[r2SCAN] Tl2Ag2SeTe [P-6m2] (remark: doubtful: the gap is so narrow that the bands may be crossed or inverted): calculated Eg (direct) = 0.076 eV
[HSEsol] orthorhombic GeSi₂ [Imma, orthorhombic], -3% biaxial strain in the (001) plane: calculated Eg (direct) = 1.466 eV